First-principles data

Crystal & Symmetry & Case & Theory & Remark & Result \\
\hline
BiCsHY & P3m1, No. 156 & - & DFT-PBEsol & doubtful & CBM effective mass 2.66 mₑ \\
ordered Ca0.75Sr0.25O & Cmmm, No. 65 & - & rigid-ion Morse (force field) & - & lowest zone-center optical phonon frequency (negative if imaginary) 131.7 cm-1 \\
SnGe4 & R3m & at 6 GPa & DFT-r2SCAN & - & volume per atom 23.3 Å^3/atom \\
BN4PSi & R3, No. 146 & - & sX-LDA & - & calculated Eg^dir 5.771 eV \\